| Compound | System | Method | Remark | RA_doped − RA_clean [fΩ m²] | Area-specific resistance [fΩ m²] | Mean reflection coefficient for electrons [%] | Specific Landauer conductance (per unit area) [×10¹⁵ S/m²] |
|---|---|---|---|---|---|---|---|
| H at the Σ5 (210)[001] symmetric tilt grain boundary in fcc Cu | interstitial, 1.17 solute atoms per nm² | LAK + Landauer transport | the same calculation in r2SCAN missed its lab check on pure metals' clean boundaries | 0.026 | 0.172 | 16.6 | 0.9633 |
| NiAl bicrystal (CsCl structure type) with Ni atoms replaced by Cu at its Σ9 (221)[1-10] symmetric tilt boundary | areal solute density 1.35 atoms/nm² | r2SCAN + Landauer transport | this method missed its lab check on pure metals' clean boundaries; a lower structure may exist; may not be converged | -0.040 | 1.08 | 53.3 | 0.4953 |